Computed values

Within the study of doping limits (r2SCAN, against HSE06's band edges), Ti4SnO10 (P-1, #2) is found to have an E_C − E_F at the n-type doping limit of 0.17 eV and a p-type dopability limit above the valence band edge of 1.53 eV.